Computed values

| Crystal | Symmetry | Theory | Larger of the average electron and hole effective masses in HSE06 [m_e] | e–h direction contrast at the HSE06 level |
|---|---|---|---|---|
| Ga2S3 | R-3m | HSE06 hybrid DFT | 0.77 | 12.0 |